Computed values

HSE predicts that a (101)-oriented surface of Ca4AlSn3 [I4/mcm, #140] (8.0 Å film) has a density of states within about 0.2 eV of the Fermi energy of 0.305 states/eV per atom.
HISS predicts that a (100)-oriented surface of La3Ni7Cu2 [C2/m, #12] (12.3 Å film) has a theoretical electronic band gap of 0.00 eV.
SOGGA predicts that the Cu_{i}[0] defect in Ag6Cu [R-3m, #166] (28-atom cell) has a density of states within about 0.4 eV of the Fermi energy of 0.266 states/eV per atom.
GGA-PBEsol predicts that Au8CuGe2 [C2/m] has a density of states within about 0.4 eV of the Fermi energy of 0.306 states/eV per atom.